* otherwise clean Al0.25Ga0.75N(10-10), reaction H* + H* → H2(g) (recombinative desorption) at two bonded surface atoms (Ga-H and N-H), 1.29 nm² cell: r2SCAN+rVV10 (remark: one random arrangement of the alloy) H-H distance at the transition state (a bond that the reaction forms) 0.94 Å, Ga-H distance at the transition state (a bond that the reaction breaks) 1.87 Å, N-H distance at the transition state (a bond that the reaction breaks) 1.57 Å, lower bound on the transition state's imaginary frequency 1181 cm-1
* otherwise clean Si0.5Ge0.5(001)-2×1, strained to the lattice of Si (−2.0%), reaction H* + H* → H2(g) (recombinative desorption) at the two atoms of one dimer (Ge-H and Ge-H), 2.36 nm² cell: r2SCAN+rVV10 (remark: one random arrangement of the alloy; other bonds change too; the surface rearranged as it relaxed) H-H distance at the transition state (a bond that the reaction forms) 1.09 Å, Ge-H distance at the transition state (a bond that the reaction breaks, shorter of two) 1.69 Å, Ge-H distance at the transition state (a bond that the reaction breaks, longer of two) 2.00 Å, lower bound on the transition state's imaginary frequency 1178 cm-1
* H-covered Si(001)-2×1, strained by +3.0% in its plane, reaction H* + H* → H2(g) (recombinative desorption) at neighbouring atoms of two dimers in one row (Si-H and Si-H), 2.51 nm² cell: r2SCAN+rVV10 H-H distance at the transition state (a bond that the reaction forms) 0.83 Å, Si-H distance at the transition state (a bond that the reaction breaks, shorter of two) 2.19 Å, Si-H distance at the transition state (a bond that the reaction breaks, longer of two) 2.19 Å, lower bound on the transition state's imaginary frequency 451 cm-1
* otherwise clean GaN(10-10) surface, reaction CH3* + H* → CH2* + H2(g) (elimination from an adsorbed fragment; the group's H leaves with the other site's H) at two bonded surface atoms (Ga-CH3 and N-H), cell cross-section 1.32 nm² parallel to the surface: r2SCAN+rVV10 H-H distance at the transition state (a bond that the reaction forms) 0.84 Å, C-H distance at the transition state (a bond that the reaction breaks) 1.79 Å, N-H distance at the transition state (a bond that the reaction breaks) 1.89 Å, lower bound on the transition state's imaginary frequency 605 cm-1
* otherwise pristine Si(001)-2×1 surface except for one As atom located just underneath the site, reaction H* + H* → H2(g) (recombinative desorption) at neighbouring atoms of two dimers in one row (Si-H and Si-H), cell cross-section 2.36 nm² parallel to the surface: r2SCAN+rVV10 (remark: a bare dimer is flat rather than buckled in some state; its electronic state is in doubt) H-H distance at the transition state (a bond that the reaction forms) 0.81 Å, Si-H distance at the transition state (a bond that the reaction breaks, shorter of two) 2.20 Å, Si-H distance at the transition state (a bond that the reaction breaks, longer of two) 2.22 Å, lower bound on the transition state's imaginary frequency 213 cm-1
* H-covered Si(001)-2×1, with one Sb atom in the nearest like top site that isn't bonded to the site, reaction H* + H* → H2(g) (recombinative desorption) at neighbouring atoms of two dimers in one row (Si-H and Si-H), no H on Sb, 2.36 nm² cell: r2SCAN+rVV10 H-H distance at the transition state (a bond that the reaction forms) 0.80 Å, Si-H distance at the transition state (a bond that the reaction breaks, shorter of two) 2.27 Å, Si-H distance at the transition state (a bond that the reaction breaks, longer of two) 2.28 Å, lower bound on the transition state's imaginary frequency 338 cm-1
* OH-terminated amorphous Al2O3 (7.2 OH nm⁻²), reaction O-H* + PH2(tBu) → O-PH(tBu)* + H2 (PH2(tBu) = (tert-butyl)phosphine), cell footprint 1.11 nm²: r2SCAN+rVV10 (remark: one patch of a glass that a learned potential made; the slab has a lower form) H-H distance at the transition state (a bond that the reaction forms) 1.22 Å, P-O distance at the transition state (a bond that the reaction forms) 1.80 Å, O-H distance at the transition state (a bond that the reaction breaks) 1.09 Å, P-H distance at the transition state (a bond that the reaction breaks) 1.80 Å, lower bound on the transition state's imaginary frequency 1025 cm-1, zero-point correction to the transition-state energy (relative to the separated reactants) -0.09 eV
* otherwise clean Si(001)-2×1, with one C atom in the nearest like top site that isn't bonded to the site, reaction H* + H* → H2(g) (recombinative desorption) at neighbouring atoms of two dimers in one row (Si-H and Si-H), 2.36 nm² cell: r2SCAN+rVV10 (remark: a bare dimer is flat rather than buckled in some state) H-H distance at the transition state (a bond that the reaction forms) 0.83 Å, Si-H distance at the transition state (a bond that the reaction breaks, shorter of two) 2.15 Å, Si-H distance at the transition state (a bond that the reaction breaks, longer of two) 2.16 Å, lower bound on the transition state's imaginary frequency 270 cm-1
* otherwise bare β2(2×4)-reconstructed GaAs(001) surface, reaction H* + H* → H2(g) (recombinative desorption) at a threefold atom at the trench's edge and the dimer atom that it bears (Ga-H and As-H), cell cross-section 2.55 nm² parallel to the surface: r2SCAN+rVV10 H-H distance at the transition state (a bond that the reaction forms) 1.20 Å, Ga-H distance at the transition state (a bond that the reaction breaks) 1.69 Å, As-H distance at the transition state (a bond that the reaction breaks) 1.80 Å, lower bound on the transition state's imaginary frequency 1204 cm-1
* OH-terminated amorphous SiO2 (4.1 OH nm⁻²), reaction O-H* + Ge2H6 → O-GeH2(GeH3)* + H2, cell footprint 1.45 nm²: r2SCAN+rVV10 (remark: one patch of a glass that a learned potential made; the slab has a lower form) H-H distance at the transition state (a bond that the reaction forms) 0.80 Å, Ge-O distance at the transition state (a bond that the reaction forms) 2.88 Å, O-H distance at the transition state (a bond that the reaction breaks) 1.70 Å, Ge-H distance at the transition state (a bond that the reaction breaks) 2.03 Å, lower bound on the transition state's imaginary frequency 221 cm-1, zero-point correction to the transition-state energy (relative to the separated reactants) -0.02 eV
* InN (0001) growth surface, 2×2, with N adatoms and H surface coverage, reaction H* + H* → H2(g) (recombinative desorption) at an adatom and the nearest rest atom (N-H and In-H), cell cross-section 1.30 nm² parallel to the surface: r2SCAN+rVV10 H-H distance at the transition state (a bond that the reaction forms) 0.91 Å, N-H distance at the transition state (a bond that the reaction breaks) 1.50 Å, In-H distance at the transition state (a bond that the reaction breaks) 2.71 Å, lower bound on the transition state's imaginary frequency 791 cm-1
* otherwise clean Si(001)-2×1, with one P atom in the nearest like top site that isn't bonded to the site, reaction H* + H* → H2(g) (recombinative desorption) at the two atoms of one dimer (Si-H and Si-H), 2.36 nm² cell: r2SCAN+rVV10 H-H distance at the transition state (a bond that the reaction forms) 0.97 Å, Si-H distance at the transition state (a bond that the reaction breaks, shorter of two) 1.68 Å, Si-H distance at the transition state (a bond that the reaction breaks, longer of two) 2.08 Å, lower bound on the transition state's imaginary frequency 864 cm-1
* H-terminated Ge(001)-(2×1), reaction H* + H* → H2(g) (recombinative desorption; both atoms leave one Ge atom) with both atoms from the first of two neighbouring top atoms that aren't dimerised (GeH-H and GeH-H), cell cross-section 2.56 nm² parallel to the surface: r2SCAN+rVV10 H-H distance at the transition state (a bond that the reaction forms) 1.24 Å, Ge-H distance at the transition state (a bond that the reaction breaks, shorter of two) 1.60 Å, Ge-H distance at the transition state (a bond that the reaction breaks, longer of two) 1.71 Å, lower bound on the transition state's imaginary frequency 1136 cm-1
* (NH2 + H)/AlN(10-10) at a coverage of one NH2 on each surface Al and one H on each surface N, reaction N-AlMe2* + H → N-AlMe(CH2)* + H2 (hydrogen abstraction by a radical; following N-H* + AlMe3 → N-AlMe2* + CH4; the grafted Al is bonded to one N and one NH2 of the surface), calculated in a cell of 0.93 square nanometers: r2SCAN+rVV10 H-H distance at the transition state (a bond that the reaction forms) 0.96 Å, C-H distance at the transition state (a bond that the reaction breaks) 1.33 Å, lower bound on the transition state's imaginary frequency 1007 cm-1
* hydrogen-covered GaN(0001), reaction H* + H* → H2(g) (recombinative desorption) at two neighbouring top atoms (Al-H and Ga-H), 3/4 ML H, 1.05 nm² supercell: r2SCAN+rVV10 H-H distance at the transition state (a bond that the reaction forms) 0.80 Å, Al-H distance at the transition state (a bond that the reaction breaks) 1.96 Å, Ga-H distance at the transition state (a bond that the reaction breaks) 2.48 Å, lower bound on the transition state's imaginary frequency 161 cm-1
* H-terminated Si(001)-(2×1) with one Sn atom in the nearest equivalent surface site not bonded to the reaction site, reaction H* + H* → H2(g) (recombinative desorption) at neighbouring atoms of two dimers in one row (Si-H and Si-H), cell cross-section 2.36 nm² parallel to the surface: r2SCAN+rVV10 H-H distance at the transition state (a bond that the reaction forms) 0.80 Å, Si-H distance at the transition state (a bond that the reaction breaks, shorter of two) 2.28 Å, Si-H distance at the transition state (a bond that the reaction breaks, longer of two) 2.29 Å, lower bound on the transition state's imaginary frequency 322 cm-1
* otherwise uncovered Si0.25Ge0.75(001)-2×1, commensurate with the silicon lattice at −3.0% strain, reaction H* + H* → H2(g) (recombinative desorption) at the two atoms of one dimer (Si-H and Si-H), cell cross-section 2.36 nm² parallel to the surface: r2SCAN+rVV10 (remark: one random arrangement of the alloy) H-H distance at the transition state (a bond that the reaction forms) 1.01 Å, Si-H distance at the transition state (a bond that the reaction breaks, shorter of two) 1.65 Å, Si-H distance at the transition state (a bond that the reaction breaks, longer of two) 2.02 Å, lower bound on the transition state's imaginary frequency 946 cm-1
* β-Si3N4(0001) with mixed NH2 (6.0 per nm²) and NH (6.0 per nm²) termination, reaction N-H* + N-SiH3* → (N)2SiH2* + H2 (later ligand exchange; following N-H* + SiH3(NiPr2) → N-SiH3* + HNiPr2; the grafted Si is bonded to one NH of the surface), cell cross-section 1.50 nm² parallel to the surface: r2SCAN+rVV10 H-H distance at the transition state (a bond that the reaction forms) 0.85 Å, Si-N distance at the transition state (a bond that the reaction forms) 1.91 Å, H-N distance at the transition state (a bond that the reaction forms) 1.01 Å, N-H distance at the transition state (a bond that the reaction breaks, shorter of two) 1.51 Å, N-H distance at the transition state (a bond that the reaction breaks, longer of two) 2.61 Å, Si-H distance at the transition state (a bond that the reaction breaks) 1.73 Å
* H-passivated Si0.75Ge0.25(001)-(2×1) strained to the Si lattice constant (−1.0%), reaction H* + H* → H2(g) (recombinative desorption) at the two atoms of one dimer (Si-H and Si-H), cell cross-section 2.36 nm² parallel to the surface: r2SCAN+rVV10 (remark: one random arrangement of the alloy) H-H distance at the transition state (a bond that the reaction forms) 0.97 Å, Si-H distance at the transition state (a bond that the reaction breaks, shorter of two) 1.68 Å, Si-H distance at the transition state (a bond that the reaction breaks, longer of two) 2.12 Å, lower bound on the transition state's imaginary frequency 871 cm-1